First-principles data

SiO2 layer on the (111) surface of silicon, O atom (bonded to 2 Si at 1.59 to 1.78 Å with an angle of 120°; 2.3 Å from the defect's centre; 5.8 Å into the amorphous SiO2 from the other interface) at interstitial H (charge -1; 6.0 Å into the amorphous SiO2 from the interface) in a stack by PBEsol ΔSCF on HSE06 geometries (remark: atoms' shifts narrowly missed their lab check; one small model of the interface) => E_B(O 1s, with defect) − E_B(O 1s, same atom without defect) -2.44 eV, initial-state contribution to the O 1s core-level shift relative to the same atom without the defect -1.98 eV, final-state component of the O 1s CLS vs. the same atom in the defect-free cell -0.46 eV